r²SCAN run on TiVO₃ (R3c, no. 161) finished: largest atomic magnetic moment = 1.76 μB, saturation magnetic polarisation Js = 0.00 T, FM stabilisation energy against the most favourable competing order = -116 meV per magnetic atom
r²SCAN run on BaFe₂N₂ (I4/mmm, no. 139) finished: largest atomic magnetic moment = 2.61 μB, saturation magnetic polarisation Js = 0.00 T, Fermi-level spin polarization magnitude = 0.0 %, FM stabilisation energy against the most favourable competing order = -389.9 meV per magnetic atom